CdAgSb2O7 (space group Imma, #74), neutral O monovacancy (V_O)
functional: r²SCAN
change in total supercell magnetisation on introducing a vacancy: 0.45 μ_B

PdNb2Se6 (space group C2/m), neutral Se vacancy
functional: r²SCAN+rVV10
change in total supercell magnetisation on introducing a vacancy: 0.00 μ_B

CdLi2GeSe4 (space group I-4, #82), neutral Ge monovacancy (V_Ge)
functional: r²SCAN+rVV10
change in total supercell magnetisation on introducing a vacancy: 0.00 μ_B

orthorhombic SiS2 (space group Ibam), neutral Si vacancy
functional: r²SCAN
change in total supercell magnetisation on introducing a vacancy: 0.00 μ_B

CuLaSe2 (space group P21/c, #14), neutral Se monovacancy (V_Se)
functional: r²SCAN
change in total supercell magnetisation on introducing a vacancy: 0.00 μ_B